a regular Zn-O bond near the interface of amorphous Al2O3 on amorphous InGaZn4O7, 0.2 Å into the amorphous Al2O3 from interface 1, total charge 0, reaction: Zn-O + H2O → Zn-OH + H-O by r2SCAN+rVV10 (remark: one path at one site in one model; not checked against measurements) -> ΔE‡ (forward) 1.39 eV, barrier height for the reverse reaction 1.29 eV, reaction energy, ΔE 0.10 eV
Si dangling bond backed by two O and one Si near the SiO2/Si(001) interface (model 2), 0.9 Å into the amorphous SiO2 from interface 1, total charge 0, reaction: Si• + H2 → Si-H + H by r2SCAN (remark: one path at one site in one model; the same calculation in HSE06 missed its lab check) -> ΔE‡ (forward) 0.88 eV